* O-deficient site (V_O) with added N close to the a-Al2O3/a-In3GaZn2O8 interface, 6.7 angstroms inside the In3GaZn2O8 (amorphous) from interface 2: HSE06 (remark: one site in one model) IAO atomic charge of N for the defect in charge state +4 -0.01 e